Calculated properties

Ti substituting for Sc in C15 ScIr2 (Fd-3m) (1 in 8) was studied in PBEsol, where its electronic density of states near the Fermi level (within about 0.4 eV) equals 0.827 states/eV per atom. Ta substituting for Zr (site 1 of 2) in Hf2Zr3CN4 (R-3m) (11.1% Ta) was studied in PBEsol, where its electronic density of states near the Fermi level (within about 0.4 eV) equals 0.302 states/eV per atom. orthorhombic YTaSi$_{2}$ (Pmc2$_{1}$) was studied in revTPSS, where its electronic density of states near the Fermi level (within about 0.4 eV) equals 0.332 states/eV per atom. tetragonal Li$_{2}$MgHg (P4/mmm) was studied in r2SCAN, where its electronic density of states near the Fermi level (within about 0.4 eV) equals 0.344 states/eV per atom, its G$_{VRH}$ equals 19.34 GPa, its Hill Young's modulus E$_{H}$ equals 48.64 GPa, its Hill-averaged Poisson ratio equals 0.257, its longitudinal wave speed c$_{L}$ in a polycrystal equals 3.332 km s⁻¹ and its aggregate shear-wave velocity V$_{S}$ equals 1.905 km s⁻¹.